Computed values

At the r²SCAN level, orthorhombic Li6Hg2S5 (No. 42) shows a formation energy of -1.09 eV/atom.

According to r²SCAN+D4, C2NS2Cl3 (P21/m) has a formation energy of 0.01 eV/atom.